DFT results

According to HSE06 on r²SCAN+rVV10 geometries, N substituting for O at the 180° domain wall on (010) in ferroelectric orthorhombic (Pca2_1) HfO2 (with the tetragonal pattern reversed and the polar layers in register, which is locally Pbca, at -2% biaxial strain across the polar axis, charge -1, defect at (0.25, 0.75, 0.25) of the non-polar parent's cell, 3-fold O site, one defect per 52 Å² of wall, wall moving with oxygen crossing the cation plane) (remark: not checked against measurements) has a barrier for the same area of wall without the defect of 0.831 eV.

At the PBEsol on r²SCAN+rVV10 geometries level, tetragonal PbTiO3 with W replacing Ti at a head-to-tail 90° (101) domain wall (charge: +2, defect position (nonpolar parent cell): (0.5, 0.5, 0.5), domain-wall area per defect: 89 Å²) (remark: not checked against measurements; a lower bound) shows a barrier for the same area of wall without the defect of 0.047 eV.

At the r²SCAN+rVV10 level, N in place of O at the 180° domain wall on (010) in polar orthorhombic (Pca21) Hf0.5Zr0.5O2 (with the tetragonal pattern kept and the polar layers in register, cations ordered in planes that alternate along c, at -1% biaxial strain across the polar axis, charge -1, defect at (0.25, 0.75, 0.25) of the non-polar parent's cell, 3-fold O site, one defect per 53 Å² of wall, wall moving with oxygen staying in its cation tetrahedron) (remark: not checked against measurements) shows a barrier for the same area of wall without the defect of 0.097 eV.

At the LDA on r²SCAN+rVV10 geometries level, silicon replacing hafnium paired with a vacancy of oxygen at the 180-degree domain wall on (100) in polar orthorhombic (Pca21) Hf0.5Zr0.5O2 (tetragonal pattern reversed, polar layers in register, cations ordered in planes alternating along c, charge 0, defect at (0, 0, 0) and (0.25, -0.25, 0.25) of the non-polar parent cell, 3-fold O site, one defect per 51 Å² of wall, wall moving with O crossing the cation plane) (remark: not checked against measurements) shows a barrier for the same area of wall without the defect of 0.138 eV.

According to r²SCAN on r²SCAN+rVV10 geometries, La substituting for Hf at the 180° domain wall on (010) in ferroelectric orthorhombic (Pca2_1) HfO2 (with the tetragonal pattern reversed and the polar layers in register, which is locally Pbca, at +1% biaxial strain across the polar axis, charge -1, defect at (0, 0, 0) of the non-polar parent's cell, one defect per 53 Å² of wall, wall moving with oxygen crossing the cation plane) (remark: not checked against measurements) has a barrier for the same area of wall without the defect of 0.898 eV.

According to r²SCAN+rVV10, Y substituting for Hf at the 180° domain wall on (010) in ferroelectric orthorhombic (Pca2_1) HfO2 (tetragonal pattern kept, polar layers in register, -2% biaxial strain across the polar axis, charge -1, defect at (0, 0, 0) of the non-polar parent cell, one defect per 52 Å² of wall, wall moving with O staying in its cation tetrahedron) (remark: not checked against measurements) has a barrier for the same area of wall without the defect of 0.163 eV.